Simulation summary

orthorhombic Hf0.5Zr0.5O2(100) on amorphous Al2O3, Al atom (bonded to 5 O at 1.80 to 1.91 Å; 3.9 Å into the amorphous Al2O3 from the interface) in a stack by DFT-HSE06 (remark: one small model of the interface; the alloy is an ordered stand-in) -> IAO partial charge on Al in the ground state 1.33 e
Al₂O₃ (amorphous) on (112̄0) ZnO, Al atom (bonded to 5 O at 1.81 to 1.94 Å; 5.3 Å into the amorphous Al2O3 from the interface) in a stack by DFT-HSE06 (remark: one small model of the interface) -> IAO partial charge on Al in the ground state 1.31 e
amorphous Al2O3 on amorphous InGaZn4O7, Al atom (bonded to 5 O at 1.79 to 2.07 Å; 2.0 Å from the defect's centre; 1.8 Å into the amorphous Al2O3 from the interface) at an O vacancy with added 2 H (charge +4; 0.1 Å into the amorphous InGaZn4O7 from the interface) in a stack by DFT-HSE06 (remark: one small model of the interface; includes a wider rearrangement of the stack; the passivant doesn't stay bonded at the defect) -> IAO partial charge on Al in the ground state 1.30 e
amorphous Al₂O₃ on cubic bixbyite In₂O₃(001), Al atom (bonded to 6 O at 1.78 to 2.26 Å; 5.7 Å into the amorphous Al2O3 from the interface) in a stack by DFT-HSE06 (remark: one small model of the interface) -> IAO partial charge on Al in the ground state 1.26 e
amorphous Al2O3 on amorphous InGaZnO4, Al atom (bonded to 4 O at 1.74 to 1.80 Å; 1.9 Å into the amorphous Al2O3 from the interface) in a stack by DFT-HSE06 (remark: one small model of the interface) -> IAO partial charge on Al in the ground state 1.36 e
a-Al₂O₃/a-SiO₂ stack, Al atom (bonded to 1 H at 1.62 Å and 3 O at 1.71 to 1.81 Å; bonded to the added H; at the interface) at interstitial H (charge -1; 0.3 Å into the amorphous SiO2 from the interface) in a stack by DFT-HSE06 (remark: one small model of the interface; includes a wider rearrangement of the stack; atoms move off their sites) -> IAO partial charge on Al in the ground state 1.24 e
Al₂O₃ on the In-terminated InAs(001) surface, Al atom (bonded to 5 O at 1.79 to 1.91 Å; 5.3 Å into the amorphous Al2O3 from the interface) in a stack by DFT-HSE06 (remark: one small model of the interface) -> IAO partial charge on Al in the ground state 1.34 e
orthorhombic HfO2(100) on amorphous Al2O3, Al atom (bonded to 5 O at 1.76 to 1.95 Å; 5.0 Å into the amorphous Al2O3 from the interface) in a stack by DFT-HSE06 (remark: one small model of the interface) -> IAO partial charge on Al in the ground state 1.31 e
Al₂O₃/Al₀.₂₅Ga₀.₇₅N(0001), Al atom (bonded to 4 O at 1.71 to 1.81 Å; 2.5 Å from the defect's centre; 4.2 Å into the amorphous Al2O3 from the interface at the N face (000-1) of Al0.25Ga0.75N) at an O vacancy (charge +1; spin moment 1 μB; 3.2 Å into the amorphous Al2O3 from the interface at the N face (000-1) of Al0.25Ga0.75N) in a stack by DFT-HSE06 (remark: one small model of the interface; the glass has partly ordered) -> IAO partial charge on Al in the ground state 1.32 e
amorphous Al2O3 on amorphous InGa3Zn2O8, Al atom (bonded to 5 O at 1.77 to 2.06 Å; 3.4 Å into the amorphous Al2O3 from the interface) in a stack by DFT-HSE06 (remark: one small model of the interface) -> IAO partial charge on Al in the ground state 1.32 e
Al2O3/SiO2 on Si(001), Al atom (bonded to 5 O at 1.73 to 2.13 Å; 0.2 Å into the amorphous SiO2 from the SiO2/Al2O3 interface nearest the channel's lower face) in a stack by DFT-HSE06 (remark: one small model of the interface) -> IAO partial charge on Al in the ground state 1.34 e
Al₂O₃/GaN(0001), Al atom (bonded to 3 O at 1.74 to 1.85 Å and 1 Al at 2.65 Å; 1.6 Å from the defect's centre; 4.6 Å into the amorphous Al2O3 from the interface at the Ga face (0001) of GaN) at an O vacancy (charge 0; 4.8 Å into the amorphous Al2O3 from the interface at the Ga face (0001) of GaN) in a stack by DFT-HSE06 (remark: one small model of the interface; the glass has partly ordered) -> IAO partial charge on Al in the ground state 0.99 e
amorphous Al2O3 on monolayer MoS2, Al atom (bonded to 4 O at 1.72 to 1.81 Å; 1.9 Å into the amorphous Al2O3 from the interface) in a stack by HSE06 on HSE06+D3(BJ) geometries (remark: one small model of the interface) -> IAO partial charge on Al in the ground state 1.37 e
amorphous Al2O3 on amorphous In3GaZn2O8, Al atom (bonded to 5 O at 1.77 to 1.96 Å; 5.3 Å into the amorphous Al2O3 from the interface) in a stack by DFT-HSE06 (remark: one small model of the interface) -> IAO partial charge on Al in the ground state 1.32 e
Al₂O₃ (amorphous) on (001) SnO, Al atom (bonded to 4 O at 1.85 to 1.98 Å and 1 Sn at 2.66 Å; 0.6 Å into the amorphous Al2O3 from the interface) in a stack by HSE06 on HSE06+D3(BJ) geometries (remark: one small model of the interface) -> IAO partial charge on Al in the ground state 1.04 e
Al₂O₃/Si(001), Al atom (bonded to 6 O at 1.82 to 2.28 Å; 3.7 Å into the amorphous Al2O3 from the interface) in a stack by DFT-HSE06 (remark: one small model of the interface) -> IAO partial charge on Al in the ground state 1.31 e